formula  space group  system  functional  remark  surface energy [J/m²]
hexagonal BaTiO3  -  (10-13) facet  r²SCAN  -  1.22
RbY3S4  R-3m  (0001) surface, another cut  r2SCAN+rVV10  -  0.80
AlTe2  P-3m1  (10-10) facet  rev-vdW-DF2  -  0.19
Mo6Cu3Zn2Al13  Pmmm  (301) facet  r²SCAN  -  2.11
KHTe2O6F2  P-1  (010) surface  r2SCAN+rVV10  may be polar  0.77
Nb3GaSi5  P3_121  (11-21) facet  r²SCAN  -  1.96
Pt14CuGe  P4/mmm  (102) facet  r²SCAN  -  1.70
BaZnSiO4  P6_3  (11-21) facet  r²SCAN  perhaps lowered by a distortion  1.13
LaNi2Ir3  P6/mmm  (20-21) surface, no spin  r²SCAN  -  2.17
TaNb2Re3  Pm  (101) facet  r²SCAN  -  3.03
Ca6ZrO8  Fm-3m  (111) surface  r²SCAN  -  1.58
Ni2In2Sn  P3m1  (10-10) facet, no spin  r²SCAN  -  0.92
Zn15Hf16OsO48  P1  (101) surface  r²SCAN  may be polar  1.62
AgCuAl2S4  I-4  (102) facet  r2SCAN+rVV10  -  0.79
BaThSbS  P4/nmm  (001) facet  LDA  -  0.40
Pd2GaGe  P2_1/m  (10-1) facet  r²SCAN  -  1.26